interstitial H near the interface of amorphous La2O3 on amorphous HfO2, 2.6 Å into the amorphous HfO2 from interface 1, bonded to 1 O at charge +1, bonded to 1 Hf + 2 La at charge -1 by TASK (remark: one site in one model; not converged with the cell's size; its depth differs with its charge; the same calculation in HSE06 missed its lab check) -> (+1/-1) charge transition level above the VBM of amorphous La2O3 2.45 eV
V_O with added F near the a-La2O3/a-SiO2 interface, 0.3 Å into the amorphous SiO2 from interface 1 by TASK (remark: one site in one model; a metastable level in HSE06; includes a wider rearrangement of the stack; its depth differs with its charge; the same calculation in HSE06 missed its lab check) -> (0/-1) charge transition level above the VBM of amorphous La2O3 2.64 eV